NbIr (space group Cmcm)
functional: HISS+SOC
density of electronic states g(E) within roughly 0.2 eV on either side of the Fermi level: 0.491 states/eV per atom
mean magnitude of the group velocity on the Fermi surface: 4.451 10⁵ m/s

MnAl3 (space group Pm-3m), at 12 GPa
functional: r²SCAN
density of electronic states g(E) within roughly 0.2 eV on either side of the Fermi level: 0.441 states/eV per atom
mean magnitude of the group velocity on the Fermi surface: 4.612 10⁵ m/s
spin polarization near EF: -40.92 %
maximum spin magnetic moment on a single atom: 2.334 Bohr magnetons